DFT results

Formula  Symmetry  System  lab value  Functional  Remark  Work function Φ [eV]
La4Ag3Cu  P4/mmm  (110) surface, 7.8 Å film  -  r²SCAN  -  2.94
orthorhombic Rh<sub>5</sub>Sn(010) slab  #65  5.8 Å film  -  r²SCAN  -  4.84
rhombohedral Ta<sub>4</sub>Mo(0001) slab  #166  14.1 Å film  -  r²SCAN  -  3.60
bct Sn  I4/mmm  (001) surface, 6.7 Å film  Sn (I41/amd): work function = 4.38 eV (average of many determinations)  MGGAC  doubtful  4.32
tetragonal HfNbAg(100) slab  #129  5.1 Å film  -  r²SCAN  -  3.65
orthorhombic TiMo<sub>3</sub>(010) slab  #65  9.0 Å film  -  WC  -  4.65
SrPd<sub>2</sub>Sb<sub>2</sub>  -  (100) slab, about 14 Å thick, with Pt for the outermost Pd  -  HISS  -  4.25
tetragonal Mg<sub>3</sub>AuZn<sub>2</sub>(110) slab  #123  7.0 Å film  -  GGA-PBEsol  doubtful: the cells may differ in a second way, such as a distortion that only some of them made, so their differences needn't come from the stated change  4.11
monoclinic Au<sub>2</sub>Cu<sub>8</sub>Ge(100) slab  #12  12.6 Å film  -  r2SCAN+SOC  -  4.87
rhombohedral Zr<sub>2</sub>C (dizirconium carbide)  #166  (11-20) surface plane, 5.0 Å film  -  LDA  -  3.43
monoclinic Sc<sub>2</sub>Ni<sub>2</sub>Si(010) slab  #15  5.0 Å film  -  AM05  -  2.97
Y<sub>5</sub>P<sub>4</sub>S  -  (100) slab, about 9 Å thick ({310} on the underlying cubic axes), with In for the outermost Y  -  HSE  doubtful  4.39
trigonal LaAu<sub>2</sub>ZnAl<sub>2</sub>(11-20) slab  #164  8.8 Å film  -  HSE  -  3.97
tetragonal GdNi<sub>4</sub>As<sub>2</sub>(001) slab  #136  9.3 Å film  -  HSE12s  doubtful  3.69
Ta5Ga3  -  (100) film, about 10 Å thick, with Ge for the outermost Ga  -  GGA-PBEsol  -  4.50
cubic CoPt<sub>3</sub>(111) slab  #221  6.6 Å film  -  GGA-PBEsol  -  5.50